When the reaction O-H* + HfCl4 → O-HfCl3* + HCl at a full inhibitor layer of benzotriazole (bound by benzotriazole + OH* → C6H4N3* + H2O; 2.1 per nm²) on amorphous SiO2 with 4.1 OH per nm² (1.45 nm² cell) is calculated with r2SCAN+rVV10 (remark: one patch of a glass that a learned potential made; the slab has a lower form), the reacting H-Cl distance at the transition state is 1.50 Å, the reacting Hf-O distance at the transition state is 2.03 Å, the reacting O-H distance at the transition state (shortest of 3) is 1.02 Å, the reacting O-H distance at the transition state (longest of 3) is 1.52 Å and the reacting Hf-Cl distance at the transition state is 2.62 Å.
We ran r2SCAN+rVV10 on the reaction [C4H9O3P]H* + MoCl5 → [C4H9O3P]MoCl4* + HCl at a full inhibitor layer of butylphosphonic acid (bound by BuPO3H2 + OH* → PC4H10O3* + H2O; 4.7 per nm²) on amorphous Ta2O5 with 4.7 OH per nm² (1.27 nm² cell) (remark: an unconfirmed saddle; one patch of a glass that a learned potential made; the slab has a lower form) and found that its reacting H-Cl distance at the transition state is 1.48 Å, its reacting Mo-O distance at the transition state is 2.04 Å, its reacting O-H distance at the transition state is 1.35 Å and its reacting Mo-Cl distance at the transition state is 2.57 Å.